one Ga atom on a free-standing 1H-MoS2 monolayer with an S tetravacancy, two adjacent sites vacant in both the top and bottom faces; RPBE on r2SCAN+rVV10 geometries (remark: the same calculation in r2SCAN+rVV10 missed its lab check); E_sheet + E_free atom − E_sheet+atom at the most stable site 2.10 eV; energy of the transition state for crossing the sheet, with the free atom as zero -0.34 eV; ΔE_min (ref. adatom on pristine sheet) -1.34 eV; relative energy of the pass-through transition state (zero: adatom on pristine sheet) 0.42 eV
single Co adatom on suspended graphene containing a H-passivated divacancy, one H on each of its 4 edge atoms; r2SCAN+rVV10 (remark: this method missed its lab check); E_sheet + E_free atom − E_sheet+atom at the most stable site 1.87 eV; energy of the transition state for crossing the sheet, with the free atom as zero -0.61 eV; E_f at the lowest-energy site (μ_Co = bulk Co) 3.02 eV; energy at the through-sheet saddle point with respect to bulk cobalt 4.28 eV; ΔE_min (ref. adatom on pristine sheet) -1.05 eV; relative energy of the pass-through transition state (zero: adatom on pristine sheet) 0.21 eV
one Al atom on free-standing pristine monolayer h-BN, at 6% biaxial tension; RPBE on r2SCAN+rVV10 geometries (remark: the same calculation in r2SCAN+rVV10 missed its lab check); E_sheet + E_free atom − E_sheet+atom at the most stable site 0.08 eV; energy of the transition state for crossing the sheet, with the free atom as zero 2.85 eV
one Pd atom on a free-standing 1H-MoSe2 monolayer with an Se tetravacancy, two adjacent sites vacant in both the top and bottom faces; rev-vdW-DF2 on r2SCAN+rVV10 geometries (remark: the same calculation in r2SCAN+rVV10 missed its lab check); E_sheet + E_free atom − E_sheet+atom at the most stable site 3.77 eV; energy of the transition state for crossing the sheet, with the free atom as zero -3.57 eV; ΔE_min (ref. adatom on pristine sheet) -1.60 eV; relative energy of the pass-through transition state (zero: adatom on pristine sheet) -1.39 eV
single Mg atom on freestanding pristine monolayer 1H-WSe2; r2SCAN+rVV10 (remark: this method missed its lab check); E_sheet + E_free atom − E_sheet+atom at the most stable site 0.26 eV; energy of the transition state for crossing the sheet, with the free atom as zero 3.46 eV; E_f at the lowest-energy site (μ_Mg = bulk Mg) 1.55 eV; energy at the through-sheet saddle point with respect to bulk magnesium 5.27 eV
one W atom on free-standing pristine monolayer 1H-WSe2; r2SCAN+rVV10 (remark: this method missed its lab check; a lower state that displaces an atom of the sheet isn't counted); E_sheet + E_free atom − E_sheet+atom at the most stable site 2.71 eV; E_f at the lowest-energy site (μ_W = bulk W) 5.64 eV
one Sc atom on a freestanding ML h-BN membrane with a tetra-vacancy (B site and its three nearest-neighbour sites empty); r2SCAN+rVV10 (remark: this method missed its lab check); E_sheet + E_free atom − E_sheet+atom at the most stable site 2.99 eV; E_f at the lowest-energy site (μ_Sc = bulk Sc) 1.20 eV; ΔE_min (ref. adatom on pristine sheet) -2.34 eV
Cu (No. 225), substitutional Al-Mn pair (both on Cu sites), 108 atoms in the defect-free supercell; r²SCAN (remark: this method missed its lab check on indium's pairs in Cu and Ag); maximum binding energy among the configurations examined (attraction positive) 0.022 eV
Ag (No. 225), substitutional Cu-In pair (both on Ag sites), 108-site supercell, pair separation 5.02 Å, lattice-site separation 5.03 Å, 2 common host neighbors; RPBE on rescaled r2SCAN geometries (remark: the same calculation in r2SCAN missed its lab check on indium's pairs in Cu and Ag); pair binding energy (positive when binding is favorable) 0.002 eV
single Mo atom on unsupported monolayer hexagonal BN with a one-ring, six-atom pore; rev-vdW-DF2 on r2SCAN+rVV10 geometries (remark: the same calculation in r2SCAN+rVV10 missed its lab check); E_sheet + E_free atom − E_sheet+atom at the most stable site 6.03 eV; ΔE_min (ref. adatom on pristine sheet) -5.77 eV
one N atom on free-standing monolayer h-BN with a single N vacancy, the relaxed defect's two sides differ, and one is called the upper; RPBE-D3(0) on r2SCAN+rVV10 geometries (remark: barely checked against measurements); E_bind at the global-minimum site (free-atom reference, bound states positive) 12.12 eV; energy relative to ½ N2 (at its deepest site) -7.09 eV; energy relative to an adatom on the pristine sheet (at its deepest site) -11.71 eV
single Cu atom on freestanding pristine monolayer 1H-NbS2; r2SCAN+rVV10 on rev-vdW-DF2 geometries (remark: this method missed its lab check; noisy, as this method makes the sheet falsely magnetic); E_sheet + E_free atom − E_sheet+atom at the most stable site 3.45 eV; energy of the transition state for crossing the sheet, with the free atom as zero -0.33 eV
single Na atom on unsupported 1H-phase MoSe2 monolayer with one Mo atom removed; r2SCAN+rVV10 (remark: this method missed its lab check); E_sheet + E_free atom − E_sheet+atom at the most stable site 2.77 eV; energy of the transition state for crossing the sheet, with the free atom as zero -1.69 eV; E_f at the lowest-energy site (μ_Na = bulk Na) -1.64 eV; energy at the through-sheet saddle point with respect to bulk sodium -0.56 eV; ΔE_min (ref. adatom on pristine sheet) -1.58 eV; relative energy of the pass-through transition state (zero: adatom on pristine sheet) -0.51 eV
1T-TiS2 monolayer, free-standing, with adjacent upper-face and lower-face S vacancies at minimum separation and one Y atom; RPBE on r2SCAN+rVV10 geometries (remark: the same calculation in r2SCAN+rVV10 missed its lab check; includes a lasting relaxation of the sheet; the empty opening is metastable); E_sheet + E_free atom − E_sheet+atom at the most stable site 5.16 eV; energy of the transition state for crossing the sheet, with the free atom as zero -4.12 eV; ΔE_min (ref. adatom on pristine sheet) 0.65 eV; relative energy of the pass-through transition state (zero: adatom on pristine sheet) 1.68 eV
one In atom on free-standing monolayer h-BN with a single B vacancy, at 2% biaxial tension; HSE06+rVV10 on r2SCAN+rVV10 geometries (remark: the same calculation in r2SCAN+rVV10 missed its lab check); E_sheet + E_free atom − E_sheet+atom at the most stable site 6.35 eV; energy of the transition state for crossing the sheet, with the free atom as zero -5.72 eV
1T-SnS2 monolayer, free-standing, with adjacent upper-face and lower-face S vacancies at minimum separation and one Ni atom; RPBE on r2SCAN+rVV10 geometries (remark: the same calculation in r2SCAN+rVV10 missed its lab check); E_sheet + E_free atom − E_sheet+atom at the most stable site 4.09 eV; energy of the transition state for crossing the sheet, with the free atom as zero -2.61 eV; ΔE_min (ref. adatom on pristine sheet) -0.29 eV; relative energy of the pass-through transition state (zero: adatom on pristine sheet) 1.19 eV